SrCo2As2 (space group I4/mmm), (0 0 1) surface plane, terminated by a half layer of Sr, with As beneath
functional: r2SCAN meta-GGA
E_vac − EF: 1.61 eV

MnFe5 (space group Amm2), (0 0 1) surface plane, Fe-terminated, with Fe, Fe, Fe and Fe beneath
functional: r2SCAN meta-GGA
E_vac − EF: 4.27 eV